First-principles data

MVS gives SnGe13 in I-4m2 a calculated bandgap energy of 0.91 eV.

PBEsol+SOC gives K2CuIrH6 in No. 164 (+1% biaxial strain in the (0001) plane) a calculated bandgap energy of 1.65 eV.

evGW@r2SCAN gives Li3AgCl4 in No. 160 a calculated bandgap energy of 5.99 eV.

HSE12 predicts that TiZrTaSe6 in P3m1 (-0.75% biaxial strain in the (0001) plane) has a calculated bandgap energy of 0.00 eV.